Calculations on WMo₃N₄ (space group No. 164) (+1% [11̄00] uniaxial strain) with PET-MAD-S 1.6 (machine-learned potential) yield a strain-induced change in total energy of 0.958 meV atom⁻¹ and a σ_uniaxial (tensile > 0) of 3.148 GPa.
Calculations on SnGeBi₂Te₅ (space group No. 8) (+1.2% [100] uniaxial strain) with PBEsol yield a strain-induced change in total energy of 0.712 meV atom⁻¹ and a σ_uniaxial (tensile > 0) of 0.616 GPa.
Calculations on HfZrGe₂O₈ (space group No. 82) (under biaxial strain of +0.8% in the (001) plane) with PBE yield a strain-induced change in total energy of 1.922 meV atom⁻¹ and a mean in-plane stress (negative in compression) of 3.643 GPa.
With WC, we obtain for a 2D slab of WS₂ (uniaxial Δa/a0 = +4.5%, with a the shortest lattice vector) a strain-induced change in total energy of 22.92 meV atom⁻¹ and a uniaxial stress (tension positive) of 5.447 N/m.
With PET-OMat-S (machine-learned potential), we obtain for Cu₂Cd₃P₁₀ (space group No. 160) (+0.5% [11̄00] uniaxial strain) a strain-induced change in total energy of 0.191 meV atom⁻¹ and a σ_uniaxial (tensile > 0) of 0.595 GPa.
With PET-OMAD-S (machine-learned potential), we obtain for hexagonal InGaO₃ (under biaxial strain of -1% in the (0001) plane) a strain-induced change in total energy of 2.295 meV atom⁻¹ and a mean in-plane stress (negative in compression) of -3.243 GPa.
With SevenNet-0+D3(BJ) (machine-learned potential), we obtain for Al₂PAs (space group No. 160) (under biaxial strain of +1.5% in the (112̄0) plane) a strain-induced change in total energy of 4.493 meV atom⁻¹ and a mean in-plane stress (negative in compression) of 2.249 GPa.
With r2SCAN, we obtain for SiGe₇ (space group No. 215) (under biaxial strain of -2% in the (110) plane) a strain-induced change in total energy of 10.05 meV atom⁻¹ and a mean in-plane stress (negative in compression) of -3.771 GPa.
Calculations on Ga5PAs4 (space group I-4) (-0.75% biaxial strain in the (001) plane) with PBE yield a strain-induced change in total energy of 0.931 meV atom⁻¹ and a mean in-plane stress (negative in compression) of -0.856 GPa.
With PET-OMat-S (machine-learned potential), we obtain for a sheet of FeSe (+0.8% biaxial strain in its plane) a strain-induced change in total energy of 0.849 meV atom⁻¹ and an average in-plane stress (tensile positive) of 0.487 N/m.
Calculations on Al₃PAs₂ (space group No. 119) (-0.75% [100] uniaxial strain) with PET-OMat-S (machine-learned potential) yield a strain-induced change in total energy of 0.430 meV atom⁻¹ and a σ_uniaxial (tensile > 0) of -0.825 GPa.
Calculations on SnGe3 (space group P-6m2) (+2% biaxial strain in the (0001) plane, other dimensions held) with PBEsol yield a strain-induced change in total energy of 8.444 meV atom⁻¹ and a mean in-plane stress (negative in compression) of 2.672 GPa.
With PBE, we obtain for Mo6PbSe4S4 (space group P-1) (+1% biaxial strain in the (001) plane) a strain-induced change in total energy of 0.739 meV atom⁻¹ and a mean in-plane stress (negative in compression) of 1.009 GPa.
With r2SCAN, we obtain for pyrochlore-type La₂Zr₂O₇ (+1.5% [001] uniaxial strain) a strain-induced change in total energy of 2.057 meV atom⁻¹ and a σ_uniaxial (tensile > 0) of 3.269 GPa.
With SevenNet-l3i5+D3(BJ) (machine-learned potential), we obtain for HfZr₂Se₆ (space group No. 12) (+1.6% [100] uniaxial strain) a strain-induced change in total energy of 1.585 meV atom⁻¹ and a σ_uniaxial (tensile > 0) of 1.299 GPa.
With LDA, we obtain for RbBr (space group Pm-3m) (-1% biaxial strain in the (001) plane) a strain-induced change in total energy of 0.994 meV atom⁻¹ and a mean in-plane stress (negative in compression) of -0.516 GPa.